[MS1] Nb2Mn2FeAl in Cmcm (remark: doubtful: it includes the strain energy of another functional's geometry): excess enthalpy over a mechanical mixture of P63/mmc Nb2Mn3Al and P63/mmc Nb2Fe3Al = -25.44 meV/atom